ωB97M-V//ωB97X-D3(BJ) gives the SiBrI2⁺ + I + 2e⁻ channel in electron ionization of gaseous SiBrI3 (remark: not checked against measurements) a thermochemical threshold energy at 0 K of 10.14 eV.